| Formula | Symmetry | Method | Remark | Result |
|---|---|---|---|---|
| YScIr₂ | #225 | r²SCAN | - | unscreened plasma frequency 3.82 eV; rms electron group velocity at EF 5.33 ×10⁵ m/s; electrical resistivity times electron MFP 19.9 ×10⁻¹⁶ Ω m² |
| KAg₂UCl₈ | #2 | r2SCAN+U | - | theoretical minimum vertical gap between the valence and conduction bands 0.58 eV; theoretical band gap with SOC 0.49 eV |
| Nb₃MoS₆ | #182 | HSE | - | theoretical electronic band gap 0.1 eV |
| Sc4Co5Al | P4/mmm | r²SCAN | metallic, and in good metals electrons carry most of the heat | Pugh ratio (K/G) 1.51; vl 5.97 km/s; shear wave velocity 3.54 km/s; vm 3.92 km/s; ΘD 477 K; minimum phonon thermal conductivity 1.2 W/(m K) |